r²SCAN with HSE06 band edges run on AlN, Sb substitutional on Al, at the chemical-potential limit giving the lowest formation energy, Δμ(Sb) = 0 eV, Δμ(Al) = -2.23 eV (elemental references) (remark: not checked against measurements) finished: formation energy in the +1 charge state with the Fermi level at the valence band maximum = 1.89 eV, formation energy in the 0 charge state with the Fermi level at the valence band maximum = 5.23 eV, formation energy in the -1 charge state with the Fermi level at the valence band maximum = 10.03 eV, formation energy in the -2 charge state with the Fermi level at the valence band maximum = 15.01 eV, formation energy in the -3 charge state with the Fermi level at the valence band maximum = 20.73 eV
r2SCAN meta-GGA run on m-phase HfO2 (P21/c) containing yttrium at 6.25% and niobium at 6.25% of all cations, epitaxially strained to the (001) plane of the polar phase at -2% biaxial strain, in its own lowest-energy orientation, single Hf28Y2Nb2O64 SQS (remark: not checked against measurements) finished: mean static dielectric constant at fixed strain = 17.7, static permittivity normal to the film at fixed strain, with its long axis along the film's normal and its twofold axis in the film's plane = 15.1, direction-averaged optical permittivity = 4.66, smallest principal value of ε_r^S (static) = 14.6, ε_2^S (static, ε_1^S ≤ ε_2^S ≤ ε_3^S, principal values) = 18.9, maximum principal static dielectric constant, strain-clamped = 19.6